First-principles data

compound; space group; theory; result
calcium iridium silicide CaIr2Si2; I4/mmm; r2SCAN; "absolute value of eQV_zz/h at the iridium nucleus 88.3 MHz; max. NQR freq. (Ir) 44.1 MHz"
NiAuF; Cmc21; r2SCAN; "absolute value of eQV_zz/h at the gold nucleus 451 MHz; max. NQR freq. (Au) 233 MHz"